{"formula": "neutral Fe atom interacting with a neutral Cs atom in vacuum", "case": "lowest electronic state found, head-on collision, vs. center-of-mass energy", "xc": "scalar-relativistic MP2", "remark": "not checked against measurements; less sure, as one determinant describes the pair poorly; far from CCSD(T), as second order isn't enough", "r_min(E = 3 eV) [Å]": 1.883}
{"formula": "fcc Rh(111)/O/fcc Rh(111) junction with 28.4 O atoms per nm²", "case": "sequence given from the bottom, parallel close-packed rows, twinned leads", "xc": "PBEsol + Landauer transport", "remark": "the same calculation in r2SCAN missed its lab check on sharp joins of pure metals; an idealized interface", "AR [fΩ m²]": 3.15, "mean electron reflectance [%]": 87.2, "ballistic Landauer conductance per unit area [×10¹⁵ S/m²]": 0.2768}
{"formula": "second transition state in the aqueous cleavage of the Si-O bond of Si(CH3)3-OSi(OH)3 (a cluster model of a silylated oxide or low-k film) by OH⁻ with N(CH3)4⁺", "case": "3 further explicit waters, etchant at 1 mol/L, its parts already together, associative path; at this point: Si-O breaks", "xc": "ωB97M-V/SMD//B3LYP-D4", "Si–O(leaving group) Wiberg bond index": 0.18, "intrinsic atomic orbital partial charge on the central silicon atom [e]": 1.53, "IAO atomic charge on the departing O atom [e]": -1.06}
{"formula": "wurtzite GaN with Mg on 8.33% of the cation sites and Hf on 8.33% of the cation sites", "case": "(0001) film at -2% biaxial strain, one quasi-random Ga40Mg4Hf4N48 cell", "xc": "r2SCAN+rVV10", "mass per unit volume [g/cm^3]": 6.485, "effective polar optical phonon frequency in the plane normal to c [cm-1]": 569, "c-axis effective polar phonon wavenumber [cm-1]": 516}
{"formula": "beta-Ga2O3", "sg": "C2/m", "case": "Co on Ga's site, in its lowest form at each charge", "xc": "DFT (r2SCAN)", "remark": "not checked against measurements", "charge-state +1 relaxation volume, Fermi level pinned to the valence band edge [Å3]": -4.8, "relaxation volume ΔV_rel of the +1 charge state, Fermi energy at the conduction band edge [Å3]": 2.4}
{"formula": "OSG (SiCOH) with one methyl group per three Si atoms (modeled as Si30C10O55H30)", "case": "one HCl molecule", "xc": "transition-state theory on r2SCAN on r2SCAN+rVV10 geometries", "remark": "not checked against measurements; the glass is a bond-switching model; uncertain by an order of magnitude or more; a real film may be far more permeable; in some cells one of the path's saddles is unconfirmed, so the barrier may be too low, or the top is approximate, as no saddle converged, or what the saddle joins is unconfirmed, or a lower path may be missing", "base-10 logarithm of the dilute-gas permeability P in mol/(m s Pa) at 200 °C, median across 5 cells": -22.6, "base-10 logarithm of the dilute-gas permeability P in mol/(m s Pa) at 400 °C, median across 5 cells": -20.3}
{"formula": "gas-phase reaction SbH2(iPr) → SbH + C3H8", "xc": "transition-state theory on ωB97M(2)//PBE0-D3(BJ)", "remark": "not checked against measurements; the products need a change of spin", "lg(k∞/s⁻¹) at T = 200 °C": -6.1, "lg(k∞/s⁻¹) at T = 300 °C": -2.7, "lg(k∞/s⁻¹) at T = 400 °C": -0.3}
{"formula": "the gas-phase dissociative ionization e⁻ + InCl3 → InCl2 + Cl⁺ + 2 e⁻", "xc": "PBE0-D3(BJ)//ωB97X-D3(BJ)", "remark": "not checked against measurements", "Eth (thermochemical, 0 K) [eV]": 16.56}
{"formula": "Ga dangling bond (backed by three N) with added H near the interface of Al2O3 on Al0.25Ga0.75N(0001)", "case": "0.8 Å deep in Al0.25Ga0.75N, interface 1, Ga-face (0001) Al0.25Ga0.75N/Al2O3", "xc": "hybrid DFT (HSE06)", "remark": "one site in one model; a lower structure may be missing; the passivant doesn't stay bonded at the defect; the defect moves or rebonds away from this site; not checked against measurements", "binding energy (positive if bound) relative to interstitial H 5.0 Å into the Al0.25Ga0.75N (Fermi level at the VBM of Al0.25Ga0.75N) [eV]": 0.21}
{"formula": "amorphous form of InGaZnO4", "case": "In atom (with a share of the trapped electrons; neighbours O at 2.13, 2.15, 2.21, 2.40 and 2.43 Å; nearest metal In at 2.84 Å; 3.62 Å from the defect) at interstitial H (charge -1; as a hydroxyl; nearest metals Zn at 2.4 Å, Zn at 2.5 Å, In at 2.6 Å, Zn at 3.0 Å and Ga at 3.4 Å)", "xc": "LAK on r2SCAN geometries", "remark": "such values missed their lab check, which had only other elements; a learned potential made the glass; metals trap two of the electrons, and in HSE06 such forms are almost never as stable as charge +1", "C_Q(¹¹⁵In) [MHz]": 194, "asymmetry parameter η of the electric field gradient tensor": 0.44}
{"formula": "Mo (110), bare", "case": "reaction Mo(CO)6 → Mo(CO)5* + CO* at a full inhibitor layer of trimethoxy(phenyl)silane (bound by SiPh(OMe)3 → SiC9H13O3* + ½ H2; 1.3 per nm²), less one molecule per cell,, 1.54 nm² periodic slab model", "xc": "r2SCAN+rVV10", "remark": "not checked against measurements", "final-state energy with products adsorbed, relative to reactants at infinite separation [eV]": -6.34}
{"formula": "(-111) twinning interface in monoclinic ZrO2", "xc": "DFT (PBEsol)", "remark": "from thin grains and few k-points, so it can be tenths of an eV off; the two grains' band edges are offset, which narrows the gap; may depend on the cell's size", "calculated bandgap [eV]": 3.67}
{"formula": "F on O's site in amorphous Ga-Zn oxide (Ga:Zn = 1:2)", "case": "at an O site originally bonded to Ga at 1.86 Å, Ga at 1.87 Å, Zn at 2.00 Å", "xc": "DFT (r2SCAN)", "remark": "a learned potential made the glass; not checked against measurements; one site in one model", "O vacancy filling energy relative to ½F2 (q = 0 empty, q = +1 filled, EF at the CBM, negative if exothermic) [eV]": -4.35, "O vacancy filling energy relative to ½F2 (q = +2 empty, q = +1 filled, EF at the CBM, negative if exothermic) [eV]": -4.56}
{"formula": "substitutional tungsten on an zirconium site in a-Zr41Si11N48", "case": "mean across local environments, one per site", "xc": "DFT (r2SCAN)", "remark": "not checked against measurements; a learned potential made the glass; some hops don't start from their lowest state; some hops differ from the host atom's; sites were chosen for an easy hop of the host's atom", "defect-pair binding energy with a neighbouring V_Zr (positive: attractive, negative: repulsive) [eV]": 0.24, "ΔQ relative to Zr self-diffusion (ΔEm − Eb, vacancy mechanism, Eb > 0 for attraction) [eV]": -0.22}
{"formula": "Si2N2O", "sg": "Cmc21", "case": "vacancy of O next to a vacancy of Si, charge -2, atom: N with 2 Si at 1.62 Å, 1.9 Å from the defect", "xc": "DFT (r2SCAN)", "remark": "the vacancy's electrons may be shared out unevenly", "ground-state partial charge on nitrogen from Bader analysis [e]": -2.21, "shift in the QTAIM atomic charge of N from its value in the defect-free crystal [e]": 0.10}
{"formula": "polar orthorhombic (Pca21) HfO2 with Bi on 12.5% of the cation sites and compensating vacancies on 3.12% of the O sites", "case": "stress-free, one quasi-random Hf28Bi4O62 cell, lowest unconstrained path found for polarization reversal in 32 formula units", "xc": "DFT (PBEsol)", "remark": "not checked against measurements", "switching barrier Eb [meV per formula unit]": 27.2}